Computed values

Si, In–vacancy defect pair (In$_{\mathrm{Si}}$–V$_{\mathrm{Si}}$), charge -2, spin 1/2, about C2h symmetry, nucleus: In with 6 Si at 2.81 to 2.83 Å, part of the defect, 2.83 Å from the atom with the most spin | DD-PBE0 on HSE06 geometries | atomic spin population (Voronoi partitioning): 0.004 electrons